Calculated properties

e + Al(OH)₂ → OH + Al(OH)+ + 2e (dissociative ionization, gas phase)
functional: CCSD(T)//ωB97X-D3(BJ)
remark: not checked against measurements
thermodynamic threshold energy at 0 K: 12.33 eV

Σ61 (954)[-111] symmetric tilt grain boundary in bcc W
functional: r2SCAN
remark: not checked against measurements
work of separation, W_sep: 5.67 J m-2

the gas-phase dissociative ionization e⁻ + IrCp(CO) → Ir(CO) + Cp⁺ + 2 e⁻
functional: ωB97M-V//ωB97X-D3(BJ)
remark: not checked against measurements; a ground state's spin is unsure
thermodynamic threshold energy at 0 K: 11.49 eV

stack of α-In2Se3 (fourfold side down), α-In2Se3 (fourfold side down) and α-In2Se3 (fourfold side up) (bottom to top) in AbBcA BaAcB AcBbA stacking, sites lettered from the bottom, anions in capitals
functional: LDA
remark: not checked against measurements; rough, as the gap is nearly or fully closed
potential step ΔV (upper minus lower vacuum): -727.8 mV
2D electric polarization along the upward surface normal: -6.444 pC/m

clean copper (111) surface, reaction SiH2(NEt2)2 → SiH(NEt2)2* + H* (SiH2(NEt2)2 = bis(diethylamino)silane), 1.48 nm² cell
functional: RPBE//r2SCAN+rVV10
remark: not checked against measurements
reaction energy with the products still adsorbed and the surface annealed, referenced to the separated reactants: 0.59 eV

surface-hydroxylated m-HfO₂(1̄11) (2.3 OH_t and 2.3 OH_br per nm²), F atom (bonded to W; F-W 1.86 Å) of intact adsorbed WF6, coverage 0.76 per nm²
functional: r2SCAN+rVV10
height along the surface normal, measured from the adsorbate-free slab's topmost heavy atom: 2.2 angstrom

S on the Ni site at the coincidence interface between NiAl(110) and O-terminated α-quartz SiO₂(0001), substituting for Ni 0.9 Å from the interface plane, one solute atom per 1.74 nm², matched at 15:8 surface cells, rotated by 30°, SiO2 strained by 2.9% and 0.8%
functional: r2SCAN
remark: not checked against measurements; an idealized interface, with no sites tried inside the SiO2; the partner has distorted; the solute relaxes over 1 Å off that site
impurity segregation energy with respect to a substitutional lattice site in bulk NiAl (negative if bound): -3.98 eV

gaseous WMe4⁺, doublet, cation of: tetramethyltungsten
functional: ωB97X-D3(BJ)
Hirshfeld partial charge on tungsten: 0.78 e
net Hirshfeld charge of each methyl (CH3) ligand: 0.05 e
Hirshfeld spin density on W: 0.82
Hirshfeld spin population of each methyl group bound to the central atom: 0.04